r2SCAN predicts that YbMn4Al8 (I4/mmm) has a free-carrier plasma frequency of 2.74 eV, an RMS Fermi velocity of 2.80 ×10⁵ m/s, an interconnect figure of merit ρλ of 20.4 ×10⁻¹⁶ Ω m², a plasma frequency along the direction where it is lowest of 2.44 eV, a maximum plasma energy ħω_p of 3.27 eV and a ρλ product along the best axis of 13.7 ×10⁻¹⁶ Ω m².

r2SCAN predicts that NaNdP2S6 (P-1) has a principal EFG component V$_{zz}$ at the Na site of 0.73 ×10²¹ V/m², a (V$_{xx}$ − V$_{yy}$)/V$_{zz}$ at the Na site of 0.94, a magnitude of the Na quadrupole coupling constant of 1.84 MHz and a frequency of the uppermost Na NQR line of 1.05 MHz.

r2SCAN+U predicts that MgNi3(P2O7)2 (P21/c) has a convex hull distance ΔE$_{hull}$ of 40 meV/atom and a ρ$_{calc}$ of 3.95 g/cm3.

r2SCAN gives La$_2$NpO$_8$Y (P2/m, No. 10) an effective hole mass along the ab-plane normal of 0.70 m0, a hole effective mass along [010] of 5.1 m0 and a hole effective mass along the a axis of 10 m0.

r2SCAN shifted to the HSE06 gap gives AsFeTa (F$\bar{4}$3m, No. 216) a n$_∞$ of 4.05, an electronic part of the relative permittivity (ε$_{el}$) of 16.4, a n(589 nm) of 4.64, a lowest photon energy with direct absorption coefficient α$_{dir}$ ≥ 1 μm⁻¹ of 2.59 eV, a theoretical absorption onset relative to the band gap of 0.91 eV and a lowest photon energy with direct absorption coefficient α$_{dir}$ ≥ 10 μm⁻¹ of 3.02 eV.

r2SCAN gives CuNi$_7$ (Fm$\bar{3}$m, No. 225) a L* (CIELAB colour) of 85, a CIELAB a* of 1, a color parameter b* of -1 and a CIELAB chroma of 1.

r2SCAN predicts that AsK$_3$O$_3$S (R3c, No. 161) has an average QTAIM atomic volume of K of 21.2 Å3, an average QTAIM atomic volume of As of 9.6 Å3, an average QTAIM atomic volume of O of 19.1 Å3 and an average QTAIM atomic volume of S of 39.0 Å3.

HSE06 predicts that C$_6$H$_{12}$K$_2$MnN$_8$O$_{16}$ (P$\bar{1}$, No. 2) has a theoretical band gap of 2.38 eV.

r2SCAN gives Fe$_4$NZn (C2/c, No. 15) a zinc site moment of -0.08 μ_B.

r2SCAN predicts that Al$_{15}$Rh$_7$Ti$_8$ (Imm2, No. 44) has an atomic volume of 15.0 Å3/atom.

r2SCAN gives Ba8Au2Sb (Cm) a 5p-projected electron count per Sb site in the occupied bands of 5.0 and a barycentre of the filled part of the Sb 5p band referenced to the Fermi energy of -2.14 eV.

r2SCAN+rVV10 predicts that La2PdAs (Cmcm) has an interband contribution to ε$_2$ at 0.5 eV of 27, an interband contribution to ε$_2$ at 0.75 eV of 15, an interband contribution to ε$_2$ at 1 eV of 11, an interband contribution to ε$_2$ at 1.25 eV of 14, an interband contribution to ε$_2$ at 1.5 eV of 15 and an interband contribution to ε$_2$ at 2 eV of 10.